DFT results

Within r2SCAN+U, VP<sub>2</sub>O<sub>7</sub> (P-1) (remark: the magnetic order is undecided) is found to have a magnetization M of 0.10 μ_B/atom.
CaMgTe2 (Fd-3m) was studied in r2SCAN+rVV10, where its compression modulus equals 46 GPa.
CsGaPo<sub>2</sub> (I4/mcm) was studied in HSE06, where its calculated band gap E<sub>g</sub> equals 1.32 eV.
Within r2SCAN, CoNiPt (P2/m) is found to have a magnetization M of 1.06 μ_B/atom.
Within r2SCAN+rVV10, Ra<sub>3</sub>Ge<sub>2</sub>Si<sub>2</sub>Se (I4cm) is found to have a magnetization M of 0.00 μ_B/atom.
LiSc<sub>2</sub>Te<sub>4</sub> (R-3m) was studied in r2SCAN+rVV10, where its E<sub>form</sub> equals -1.23 eV atom⁻¹.
Hf2Si2SbAs (Pmma) was studied in r2SCAN, where its E<sub>form</sub> equals -0.60 eV atom⁻¹.
Gd8Si4O19 (P21) was studied in r2SCAN, where its compression modulus equals 126 GPa.